First-principles data

We ran DFT-HSE06 on a substitutional As impurity at the Si site paired with a substitutional Hf impurity at the Si site (As_Si–Hf_Si) in quartz (SiO2) in P3221 (remark: As_Si–Hf_Si(-1) has rearranged away from the named sites; the host may rearrange around As_Si–Hf_Si(-1)) and found that its binding energy Eb for n-type limit, EF = Ec (positive if bound) is 1.16 eV. We ran DFT-HSE06 on a substitutional La impurity at the Hf site paired with a substitutional Y impurity at the Hf site (La_Hf–Y_Hf) in monoclinic HfO2 and found that its binding energy Eb for EF = Ev + Eg/2 (positive if bound) is -0.15 eV and its binding energy Eb for n-type limit, EF = Ec (positive if bound) is -0.15 eV. We ran DFT-r2SCAN on C on O's site next to Y on Zr's site in monoclinic ZrO2 in P21/c (remark: C_O–Y_Zr(+5) may not be converged; C_O(+6) may not be converged) and found that its binding energy Eb for C_O^6+ + Y_Zr^1- -> (C_O-Y_Zr)^5+ (positive if bound) is 1.42 eV.